Calculated properties

Q: What does HSE06-D3(BJ)//r2SCAN+rVV10 give for the reaction O-Si(NCO)3* + NH3 → O-Si(NCO)2(NH2)* + HNCO (co-reactant's ligand exchange; following O-H* + Si(NCO)4 → O-Si(NCO)3* + HNCO; the grafted Si is bonded to one O of the surface) on α-cristobalite SiO2(101) with 4.9 single silanols per nm² (1.63 nm² cell) (remark: not checked against measurements; other bonds change too; the reference surface relaxed to a lower form)?
A: The reaction energy from separated reactants to separated products is 0.34 eV, the ΔE (separated reactants → adsorbed products, before desorption) is -0.33 eV and the desorption energy of the gas-phase product is 0.67 eV.